Simulation summary

| formula | symmetry | system | method | calculated energy gap [eV] | experimental value |
|---|---|---|---|---|---|
| Ti4AlC2Se | P-6m2 | - | GAM | 0.00 | - |
| CuNbO$_3$ | P2$_1$/c | ε$_{biax}$ = -1% in the (001) plane | DFT-HSE06 | 1.77 | unstrained CuNbO3 (C2/m): band gap = 2.0 eV (approximate value) |